According to transition-state theory on rev-vdW-DF2//r2SCAN+rVV10, the reaction Hhfac → hfac* + H* (by O-H scission; Hhfac = hexafluoroacetylacetone (enol)) on a-Al₂O₃ with a surface OH coverage of 7.2 per nm² (1.11 nm² supercell, gas pressure 10 Pa) (remark: this method missed its lab check on sticking probabilities; no saddle was found; one patch of a glass that a learned potential made; the path is probably at a poor site; the product can fall back, so it assumes a further step that takes 1 s; the slab has a lower form; with estimated vibrations) has a common logarithm of the net per-site reaction rate in s⁻¹ at 150 °C, competition from other reactions ignored of -8.1, a common logarithm of the net per-site reaction rate in s⁻¹ at 250 °C, competition from other reactions ignored of -9.5, a common logarithm of the net per-site reaction rate in s⁻¹ at 350 °C, competition from other reactions ignored of -10.4 and a common logarithm of the net per-site reaction rate in s⁻¹ at 450 °C, competition from other reactions ignored of -11.1. At the DFT-HSE06 level, Cr on Hf's site in monoclinic HfO2 in P21/c (charge 0, spin 1, about C1 symmetry, nucleus: O with 1 Cr at 1.89 Å and 2 Hf at 2.06 Å, 1.89 Å from the atom with the most spin) shows a ¹⁷O hyperfine coupling (Axx + Ayy + Azz)/3 of 1.30 MHz, a ¹⁷O anisotropic hfi parameter (A∥ − a)/2 of 4.03 MHz, a ¹⁷O NQCC of -3.54 MHz, a nuclear quadrupole coupling asymmetry η of 0.56, an atomic spin population (Voronoi partitioning) of 0.016 electrons and an atomic p spin population ρp (PAW sphere) of 0.001 electrons. At the r2SCAN+rVV10 level, one CO2 molecule in hydrogenated amorphous silicon carbonitride (a-SiCN:H, 39 at.% H, Si₃₆N₂₂C₂₈H₅₄ cell) (transition-state geometry, one cell's bottleneck, ring composition 13 Si, 10 C, 3 N, center 1.98 Å from the nearest unperturbed host atom, shortest guest–host distance 2.27 Å (O–H)) (remark: the glass is a bond-switching model; for the intact gas, which may also react with the glass) shows a maximum guest harmonic frequency in the frozen-host approximation of 2410 cm⁻¹, a 2nd highest harmonic vibrational wavenumber of the guest in the rigid glass of 1350 cm⁻¹, a 3rd highest harmonic frequency of the guest (host atoms fixed) of 630 cm⁻¹, a 4th highest harmonic normal-mode frequency of the gas species with the glass network fixed of 620 cm⁻¹, a 5th highest harmonic normal-mode frequency of the gas species with the glass network fixed of 220 cm⁻¹ and a 6th highest harmonic normal-mode frequency of the gas species with the glass network fixed of 150 cm⁻¹. According to ωB97X-D3(BJ), gaseous LaH(vinyl)2⁻ (doublet, anion of: hydridodivinyllanthanum) has a Hirshfeld partial charge on lanthanum of 0.12 e, a Hirshfeld charge of the lone H atom attached to the central La atom of -0.30 e, a Hirshfeld charge on each vinyl ligand of -0.41 e, an integrated spin density on the La atom (Hirshfeld partitioning) of 0.93, an unpaired spin population on the terminal H of the central La from Hirshfeld analysis of 0.01 and a Hirshfeld spin population on each vinyl ligand of 0.03.